Calculated properties

Within r2SCAN molecular dynamics, the recoil ejection of S from the surface of clean Mo(110) surface after addition of 14.3 S/nm² (kick along the outward normal to the S atom, which has 1 S-Mo bond to the surface and is outermost, 0.84 nm² cell at 0 K) (remark: this method missed its lab check on differences between elements' cohesive energies) is found to have a threshold energy for recoil ejection of 6.07 eV and a recoil-threshold to frozen-atom-removal energy ratio of 1.31.